1. addition reaction RuOF4 + SiH2Cl2 → Ru(SiH2ClO)ClF4 in the gas phase: PW6B95-D3(BJ)//ωB97X-D3(BJ) (remark: not checked against measurements; spin-contaminated; a species has a lower, rearranged form) reaction enthalpy at 298 K 7.3 kJ/mol
2. protolytic elimination of HCl from SiCl(OH)3 + H2O to form Si(OH)4 in the gas phase: CCSD(T)//ωB97X-D3(BJ) reaction enthalpy at 298 K -18.8 kJ/mol
3. protolytic elimination of HCl from Ti(CH3)Cl3 + HI to form Ti(CH3)Cl2I in the gas phase: PW6B95-D3(BJ)//ωB97X-D3(BJ) (remark: the same calculation in ωB97M-V missed its lab check on transition metals' reaction enthalpies) reaction enthalpy at 298 K 11.6 kJ/mol
4. exchange reaction TaH(CH3)2Cl2(g) + BH3(g) → TaH2(CH3)Cl2(g) + BH2CH3(g): ωB97M-V//ωB97X-D3(BJ) (remark: not checked against measurements) reaction enthalpy at 298 K -8.0 kJ/mol, Gibbs energy of reaction at 100 °C and 1 bar -16.2 kJ/mol, Gibbs energy of reaction at 200 °C and 1 bar -18.3 kJ/mol, Gibbs energy of reaction at 300 °C and 1 bar -20.3 kJ/mol, Gibbs energy of reaction at 400 °C and 1 bar -22.3 kJ/mol
5. reaction of IrCl(CO)3 with SiH2Cl2 to form Ir(SiHCl2)(CO)3 and HCl in the gas phase: PBE0-D3(BJ)//ωB97X-D3(BJ) (remark: not checked against measurements) reaction enthalpy at 298 K 15.3 kJ/mol
6. the gas-phase oxygen transfer NbCp(CO)3 + N2O → NbOCp(CO)3 + N2: r2SCAN-D4//ωB97X-D3(BJ) (remark: the same calculation in ωB97M-V missed its lab check on transition metals' reaction enthalpies) reaction enthalpy at 298 K -311.0 kJ/mol
7. gas-phase abstraction Hf(N(CH3)2)3Cp + H → Hf(CH3NCH2)(N(CH3)2)2Cp + H2: PBE0-D3(BJ)//ωB97X-D3(BJ) (remark: the same calculation in ωB97M-V missed its lab check on transition metals' reaction enthalpies) reaction enthalpy at 298 K -59.3 kJ/mol
8. the gas-phase reaction Hf(MeCp)2(CH3)2 + Si(OH)(NH2)3 → Hf(OSi(NH2)3)(MeCp)(CH3)2 + MeCpH, second reactant: a molecular model of a silanol on nitride; surface modeled: silicon nitride; MeCpH: 1-methylcyclopentadiene: PW6B95-D3(BJ)//ωB97X-D3(BJ) (remark: not checked against measurements; the new group bends back onto the metal, which a surface may not allow) reaction enthalpy at 298 K -4.2 kJ/mol
9. gas-phase reaction cyclo[CH2CH2CHCHCHCHCHCH] → cyclo[CH2CHCHCHCHCHCHCH] + H: RPBE//PBE0-D3(BJ) reaction enthalpy at 298 K 206.5 kJ/mol
10. Sn(N(CH3)2)4 + BH3 → SnH(N(CH3)2)3 + BH2N(CH3)2 (gas phase): PBE0-D3(BJ)//ωB97X-D3(BJ) (remark: not checked against measurements) reaction enthalpy at 298 K -170.9 kJ/mol
11. gas-phase ligand transfer SiH2Br2 + SiH4 → SiH3Br + SiH3Br: PBE0-D3(BJ)//ωB97X-D3(BJ) (remark: not checked against measurements) reaction enthalpy at 298 K 3.8 kJ/mol
12. protolytic elimination of CH4 from Si(CH3)3(OCH3) + CH3OH to form Si(CH3)2(OCH3)2 in the gas phase: CCSD(T)//ωB97X-D3(BJ) reaction enthalpy at 298 K -121.2 kJ/mol